Computed values

Formula, System, Theory, Remark, Result
clean ruthenium (0001) surface, "reaction C7H5O* + H2 → benzaldehyde + H* at a full inhibitor layer of benzaldehyde (bound by benzaldehyde → C7H5O* + ½ H2; 2.5 per nm²), 1.57 nm² cell", r2SCAN+rVV10, this method missed its lab check on layers' densities and losses, "TS energy relative to separated reactants -0.08 eV; greatest barrier out of a local minimum on the reaction path 0.20 eV; adsorbed-product state energy with respect to the isolated reactants -0.79 eV; overall reaction energy, separated reactants to separated products 2.53 eV; desorption energy E_des of the gas-phase product 3.32 eV"
a-SiO2 (4.1 OH/nm²), "reaction O-[C10H23Si]* + HfCp(NMe2)3 → O-Hf(C5H5)(NMe2)2* + [C10H23Si]NMe2 (HfCp(NMe2)3 = (cyclopentadienyl)tris(dimethylamido)hafnium) at a full inhibitor layer of (dimethylamino)dimethyl(octyl)silane (bound by SiMe2(nOct)(NMe2) + H* → SiC10H23* + C2H7N; 2.8 per nm²), 1.45 nm² cell", r2SCAN+rVV10, not checked against measurements; a higher saddle may lie on the way; an unconfirmed saddle; one patch of a glass that a learned potential made; the slab has a lower form, TS energy relative to separated reactants 2.45 eV; activation energy from the adsorbed state 3.52 eV
clean TiN (100) facet, "reaction Ru(EtCp)2 → C14H17Ru* + H* (by C-H scission, on the surface's metal atoms; Ru(EtCp)2 = bis(ethylcyclopentadienyl)ruthenium) at a full inhibitor layer of diethyl disulfide (bound by Et2S2 → 2 C2H5S*; 2.8 per nm²), less one molecule per cell,, 1.78 nm² cell", rev-vdW-DF2//r2SCAN+rVV10, not checked against measurements, "TS energy relative to separated reactants 1.49 eV; activation energy from the adsorbed state 2.18 eV; shift of the transition-state energy by the inhibitor, inhibited less uninhibited surface, each at its best site 1.00 eV"
"hydroxylated monoclinic HfO2(-111), with 2.3 terminal OH and 2.3 bridging OH per nm²", "reaction [C6H6N]* + HfCl4 → Cl* + [C6H6N]HfCl3 at a full inhibitor layer of aniline (bound by aniline + OH* → C6H6N* + H2O; 4.6 per nm²), 1.31 nm² cell", rev-vdW-DF2//r2SCAN+rVV10, not checked against measurements; a higher saddle may lie on the way; an unconfirmed saddle, TS energy relative to separated reactants 2.66 eV; activation energy from the adsorbed state 2.96 eV
clean tungsten (110) surface, "reaction MoO2(acac)2 → C10H13MoO6* + H* (by C-H scission; MoO2(acac)2 = bis(acetylacetonato)dioxomolybdenum) at a full inhibitor layer of butanethiol (bound by BuSH → C4H9S* + ½ H2; 6.1 per nm²), 1.48 nm² cell", rev-vdW-DF2//r2SCAN+rVV10, "not checked against measurements; from a constrained structure, not a true saddle", "TS energy relative to separated reactants 6.00 eV; activation energy from the adsorbed state 6.60 eV; shift of the transition-state energy by the inhibitor, inhibited less uninhibited surface, each at its best site 11.42 eV"
clean copper (111) surface, "reaction [C6H5N]H* + Al(iBu)3 → [C6H5N]Al(iBu)2* + isobutane (Al(iBu)3 = triisobutylaluminium) at a full inhibitor layer of aniline (bound by aniline → C6H6N* + ½ H2; 5.4 per nm²), less one molecule per cell,, 1.48 nm² cell", optB88-vdW//r2SCAN+rVV10, "not checked against measurements; a lower path may exist; from a constrained structure, not a true saddle", TS energy relative to separated reactants 2.67 eV; activation energy from the adsorbed state 3.63 eV